Simulation summary

crystal	system	theory	remark	result
beta-trisilicon tetranitride	defect pair of a vacant N site and the H interstitial, N site with Si coordination number 3 and average bond distance 1.73 Å, supercell moment 0 μB for charge +2, 1 μB for charge +1	DD-r2SCAN	one charge is never the lowest (negative U)	ΔQ in the one-dimensional configuration coordinate diagram (+2/+1) 3.32 amu^½ Å; peak atomic displacement for the +2/+1 charge-state pair 0.52 Å
reaction Al(dmap)(CH3)2* → Al(CH3)2* + dmap* on Ni(111)	dmap: 1-dimethylamino-2-propoxide	harmonic transition-state theory on r2SCAN+rVV10//rev-vdW-DF2	the same calculation in rev-vdW-DF2 missed its lab check on barriers; only an estimate, as no saddle converged; further bonds break past the saddle	300 °C reverse rate constant per site at unit coverages, log10(k/s⁻¹) 1.2; log10 of the reactive sticking probability at 300 °C -1.6
Si0.5Ge0.5(100), with OH on each dimer's Si and H on its Ge, on alternate sides of the row	band of the bend of OH bonded to Si (mixed with the Si-O stretch of OH bonded to Si; motion of the slab's own bonds; one mode per cell) at the reacting site before the step O-H* + MoO2Cl2 → O-MoO2Cl* + HCl, computational cell 1.2 nm² in area	PBEsol	one random arrangement of the alloy	band position (harmonic approximation) 858 cm⁻¹
the reaction C2H5* → CH3CH* + H* on Al-terminated NiAl(100)	-	r2SCAN+rVV10//rev-vdW-DF2	not checked against measurements	ΔEr (each adsorbed species calculated separately) -0.12 eV
rutile titanium(IV) oxide	Cr on the Ti site, charge -1, spin 3/2, about D2h symmetry, nucleus: Ti with 6 O at 1.93 to 2.02 Å, 3.54 Å from the atom with the most spin, mean of 4 alike	HSE06	hardly checked against measurements for such a metal	⁴⁷Ti hyperfine matrix eigenvalue with the smallest absolute value -0.24 MHz; ⁴⁷Ti hyperfine matrix eigenvalue with the second-largest absolute value -0.34 MHz; principal value of A(⁴⁷Ti) with the largest magnitude -0.73 MHz; core-polarization contribution to the ⁴⁷Ti isotropic hyperfine coupling 0.17 MHz
wurtzite gallium mononitride	defect pair of Mn on the Ga site and Sn on the Ga site, charge 0, spin 5/2, about C1 symmetry, nucleus: Mn with 4 N at 2.05 to 2.09 Å, part of the defect and with the most spin	PBEsol on HSE06 geometries	transition-metal guests' couplings missed their lab check; the orbital term is left out, and may be large	isotropic hyperfine constant a of ⁵⁵Mn -83.7 MHz; uniaxial hyperfine parameter b of manganese-55 (defined by A∥ = a + 2b) -0.45 MHz
α-cristobalite SiO2(101) surface with 4.9 single silanol groups per nm²	band of the bend of OH bonded to Si (the higher in wavenumber of 2 such; one mode per cell) at the reacting site after the step O-Ru(C5H5)* + H2O + H2O → O-Ru(OH)* + CpH + H2O (earlier: RuCp2 binds at O-H and loses Cp as CpH), computational cell 1.6 nm² in area	PBEsol	not checked against measurements; the product may have lower forms	infrared intensity per cell for polarization perpendicular to the surface 13 km/mol
uncovered (111) face of copper	C atom (bonded to 3 H and Si) of intact adsorbed SiMe(NMe2)3, θ = 1.14 nm⁻²	r2SCAN on r2SCAN+rVV10 geometries	-	C Bader charge (ground state) -0.78 e